Computed values

Crystal; Case; Theory; Electron affinity [eV]
LaFI2; nanosheet, two monolayers stacked with a 180° twist, iodine above lanthanum; r²SCAN+D3(BJ); 3.68
PbAt2; nanosheet, two monolayers stacked with a 180° twist, astatine above lead; HSE06 hybrid DFT; 3.76
LuOBr; sheet; HSE06+D3; 2.83
BSe; sheet, two layers, parallel, Se over B; r²SCAN+D3(BJ); 2.99